Simulation summary

Q: What does PBE give for cubic SrNbO$_3$ (under biaxial strain of +2.4% in the (001) plane)?
A: The half-trace of the in-plane stress tensor (compression negative) is 7.616 GPa.

Task: estimate the r2SCAN result for orthorhombic Nb3 O8 Zr1 in Cmmm (under biaxial strain of +3.6% in the (010) plane).
Answer: half-trace of the in-plane stress tensor (compression negative) 18.14 GPa

Q: What does PBEsol give for cubic copper (Cu) in Fm-3m (under biaxial strain of +1% in the (001) plane) (remark: doubtful)?
A: The half-trace of the in-plane stress tensor (compression negative) is 1.561 GPa.

Task: estimate the LDA result for α-silicon nitride (+2.4% biaxial strain in (0001), no Poisson relaxation).
Answer: half-trace of the in-plane stress tensor (compression negative) 12.62 GPa

Task: estimate the LDA result for rhombohedral Ge1 N4 Si2 in R3m (under biaxial strain of +2.4% in the (11-20) plane).
Answer: half-trace of the in-plane stress tensor (compression negative) 15.81 GPa

Q: What does rVV10 give for Ge2Ga2Te5 in P-3m1 (+1.2% biaxial strain in the (0001) plane)?
A: The half-trace of the in-plane stress tensor (compression negative) is 0.765 GPa.

Task: estimate the SevenNet-l3i5 (machine-learned potential) result for monoclinic I2 N2 Pd3 Y1 in Cc (under biaxial strain of -4.5% in the (001) plane).
Answer: half-trace of the in-plane stress tensor (compression negative) -1.141 GPa

Task: estimate the PBE result for orthorhombic B2 Ga2 W1 in Imm2 (under biaxial strain of -2.4% in the (100) plane).
Answer: half-trace of the in-plane stress tensor (compression negative) -8.906 GPa